DFT results

SevenNet-0 (machine-learned potential) gives TiMo₂Si₂C₅ in R3m, #160 (under uniaxial strain of +3% in the [11̄00] direction) a strain energy of 4.877 meV per atom and a uniaxial stress (tension positive) of 4.460 GPa.
PET-OMat-S (machine-learned potential) predicts that Bi2Mn2O3Se2 in I4/mmm (+3% uniaxial strain along [100]) (remark: not the ground state) has a strain energy of 4.261 meV per atom and a uniaxial stress (tension positive) of 2.505 GPa.
GGA-PBEsol gives alpha-alane (AlH₃) (-2.4% biaxial strain in (0001), no Poisson relaxation) a strain energy of 3.269 meV per atom and an average of the two in-plane principal stresses (tension taken as positive) of -2.297 GPa.
Stillinger-Weber (force field) gives Cd₃Zn₃S₅Se in P3m1, #156 (uniaxial strain ∥ [112̄0]: +3%, transverse dimensions constant) a strain energy of 8.132 meV per atom and a uniaxial stress (tension positive) of 3.761 GPa.
DFT-LDA predicts that BP in P63/mmc (-0.5% uniaxial strain along [1-100]) has a strain energy of 0.513 meV per atom and a uniaxial stress (tension positive) of -1.980 GPa.
SevenNet-l3i5 (machine-learned potential) gives PdPtCo₂O₄ in C2/m, #12 (+1% biaxial strain parallel to (010)) a strain energy of 2.106 meV per atom and an average of the two in-plane principal stresses (tension taken as positive) of 3.018 GPa.
WC gives RbCdF₃ in Pm3̄m, #221 (-1.5% biaxial strain parallel to (110)) a strain energy of 2.445 meV per atom and an average of the two in-plane principal stresses (tension taken as positive) of -1.616 GPa.
rigid-ion Morse (force field) predicts that Ba2ZrTiO6 in P4mm (-1.5% biaxial strain in the (001) plane) (remark: doubtful) has a strain energy of 6.889 meV per atom and an average of the two in-plane principal stresses (tension taken as positive) of -5.509 GPa.
GGA-PBE predicts that K₂HgO₂ in I4/mmm, #139 (-3% biaxial strain in (110), no Poisson relaxation) has a strain energy of 13.42 meV per atom and an average of the two in-plane principal stresses (tension taken as positive) of -3.649 GPa.
GGA-PBEsol gives RuCo₂Cu in Imm2, #44 (under uniaxial strain of -3% in the [010] direction) (remark: doubtful) a strain energy of 10.69 meV per atom.
SevenNet-0 (machine-learned potential) gives SrFeNO₂ in P4/mmm, #123 (-1% biaxial strain parallel to (001)) a strain energy of 1.457 meV per atom and an average of the two in-plane principal stresses (tension taken as positive) of -1.987 GPa.
PET-MAD-S 1.6+D3(BJ) (machine-learned potential) predicts that LuYAl₂O₆ in R32, #155 (-1% biaxial strain parallel to (0001)) has a strain energy of 3.344 meV per atom and an average of the two in-plane principal stresses (tension taken as positive) of -5.471 GPa.